We ran HISS on a Re-on-Hf substitution ($\mathrm{Re_{Hf}}$) in m-hafnium oxide (net spin moment: 1 μB for charge +2, 2 μB for charge +1) (remark: such values missed their lab check) and found that its emission width at 0 K (electron capture at charge +2) is 0.57 eV. When Sb on N's site in wurtzite GaN in P63mc (net spin 1 μB at charge +1 and 0 μB at charge 0) is calculated with HISS (remark: such values missed their lab check), the emission width at 0 K (electron capture at charge +1) is 0.42 eV and the emission width at 0 K (hole capture at charge 0) is 0.39 eV.